Computed values

crystal & space group & system & functional & result \\
\hline
monoclinic In$_{15}$MoS$_{16}$Te$_8$ & Cm, No. 8 & - & HSEsol & formation energy -0.52 eV/atom \\
ZrTiC & Imma & - & DFT (r2SCAN) & shear modulus 76 GPa; Young's modulus 192 GPa \\
monoclinic C$_4$Hf$_2$Ti$_3$(31$\bar{2}$) surface & C2/m, No. 12 & - & DFT (r2SCAN) & work function 3.68 eV \\
LaB2O4Cl & P-1 & - & r2SCAN+U, at the ground state's structure & estimated depth of Ce³⁺'s 5d level below the conduction band 1.02 eV \\
triclinic MgO$_{10}$V$_4$(01$\bar{1}$) surface & P$\bar{1}$, No. 2 & - & r2SCAN+U & adsorption energy of H2O on a metal or metalloid ion -1.16 eV; adsorption energy of NH3 on a metal or metalloid ion -1.34 eV; adsorption energy of H2O on a metal or metalloid ion less that of NH3 0.18 eV \\
hexagonal C$_2$GaZr$_3$ & P6$_3$/mmc, No. 194 & dilute-limit Zn incorporation & DFT (r2SCAN) & heat of solution of Zn 0.18 eV; heat of solution of Zn at saturation 0.43 eV; change of volume by one atom of Zn 0.3 Å³ \\
Sc2AlTe & Cmcm & - & DFT (r2SCAN) & shear modulus 40 GPa; Young's modulus 99 GPa \\
orthorhombic NiO$_6$Pt$_3$ & Cmmm, No. 65 & neutral O vacancy (V$_{O}$) & r2SCAN+U & change of the net moment by a vacancy 0.00 μB \\